## Mo2STe3 (space group C2/m, no. 12), 2D sheet, 4L
LDA results
electron affinity (EA): 4.19 eV

## SnRhIrLaP(100) surface (space group P4/nmm, no. 129), 8.2-Å-thick slab
LDA results
mean density of states in a window of roughly ±0.2 eV centred on EF: 0.661 states/eV per atom